DFT results

With DFT-r2SCAN, we obtain for the (100) surface of SnZn2Sb2 (I4cm) (4.2 Å film) a surface energy of 0.4 J/m2.

With BEEF-vdW, we obtain for hexagonal Laves phase ZrV2 a theoretical band gap of 0.0 eV. In experiments on ZrV2 (Fd-3m), the band gap is 0 eV (a metal, no gap).

Calculations on a substitutional bromine impurity at the chlorine site (Br_Cl) (next to 1 Co) in Cs3CoCl5 (cesium cobalt chloride) (I4/mcm) (1 out of 20) with r2SCANh yield a theoretical widest gap near the Fermi level of 3.793 eV, a theoretical gap between filled and empty levels of 3.793 eV, a net spin moment of the cell of 12 μB and a largest spin moment on one atom of 2.640 μB.

Calculations on a (110)-oriented surface of intermetallic ScTa4Fe5 (P4/mmm) (8.6 Å thick) with HISS yield a density of states within about 0.2 eV of the Fermi level of 0.371 states/eV per atom, a spin polarisation near the Fermi level of 32.03 % and a largest spin moment on one atom of 2.575 μB.

Calculations on the (11-20) surface of Cd3Zn2SSe4 (R3m) (6.2 Å film) with MACE-MPA-0+D3(BJ) (machine-learned potential) yield a surface energy of 0.5 J/m2.

Calculations on the (001) surface of Na2IrO4 (C2/m) (15.7 Å film) with DFT-r2SCAN yield a mean distance to the nearest neighbour of 2.028 Å, a distance between the film's outermost nuclei of 13.78 Å and a shortest distance between two atoms of 1.820 Å.

With vdW-DF2, we obtain for the (010) surface of Sc3AsSe2 (C2/m) (5.7 Å film) a work function of 3.9 eV.

With DFT-PBEsol, we obtain for a substitutional B impurity at the Zn site (site 2 of 2) in Zn₂CdTe₃ (C222₁) (1 in 8) (remark: doubtful: it relaxed to a cell whose proportions differ from the given one's by over 8%) a theoretical widest gap near the Fermi level of 0.600 eV and a theoretical gap between filled and empty levels of 0.000 eV.

With mBEEF, we obtain for neutral carbon on the silicon site (C_Si) (site 5 of 7) in Sn2Si7C (R3m) (periodic cell with 40 atoms) a density of states within about 0.4 eV of the Fermi level of 0.083 states/eV per atom.

Calculations on a free-standing 2D crystal of Mg2NiBr6 (magnesium nickel bromide) (C2/m) (layer number N = 1) with DFT (LDA) (remark: doubtful: it includes the strain energy of another functional's geometry) yield a formation energy of -1.3 eV/atom.

With DFT-r2SCAN, we obtain for a neutral potassium vacancy (V_K) (6-fold site) in K3Cu2O4 (potassium copper oxide) (Cmcm) (periodic cell with 36 atoms) a net spin moment of the cell of 2.999 μB and a largest spin moment on one atom of 0.586 μB.

With r2SCAN+SOC, we obtain for intermetallic Sc2RuIr (Fm-3m) a density of states within about 0.2 eV of the Fermi level of 0.447 states/eV per atom and a mean Fermi velocity of 7.168 10⁵ m/s.

Calculations on the (10-10) surface of Pb2Sn2S3Se (R-3m) (3.6 Å film) with HISS yield a theoretical band gap of 0.9 eV.

With TM, we obtain for a neutral lanthanum vacancy (V_La) in La3MoO6 (lanthanum molybdenum oxide) (R-3) (periodic cell with 40 atoms) (remark: not the ground state) a net spin moment of the cell of 8.996 μB and a largest spin moment on one atom of 2.182 μB.

Calculations on a (001)-oriented surface of YGeBi (Cmcm) (12.4 Å thick) with DFT-PBEsol yield a surface energy of 0.8 J/m2.

Calculations on a neutral nitrogen vacancy (V_N) (site 5 of 5) in Ga2Al3N5 (gallium aluminum nitride) (R3m) (40-atom supercell, referenced to the pure elements) with PET-OMat-S+D3(BJ) (machine-learned potential) yield a formation energy of 4.3 eV.